Simulation summary

the gas-phase addition MoOCl3 + HI → Mo(OH)Cl3I by ωB97X-D3(BJ) -> first reactant's Hirshfeld charge on molybdenum 0.76 e, R_H–I (reacting bond in reactant 2) 1.61 Å, second-reactant Mayer bond order for the H–I bond that undergoes reaction 0.99
the gas-phase reaction Mo(MeCp)(CO)(NO) + Si(NH2)(OSiH3)3 → MoH(NHSi(OSiH3)3)(MeCp)(CO)(NO), second reactant: a molecular model of an amino group on oxide; surface modeled: silicon oxynitride by ωB97X-D3(BJ) -> first reactant's Hirshfeld charge on molybdenum 0.43 e, R_H–N (reacting bond in reactant 2) 1.01 Å, second-reactant Mayer bond order for the H–N bond that undergoes reaction 0.93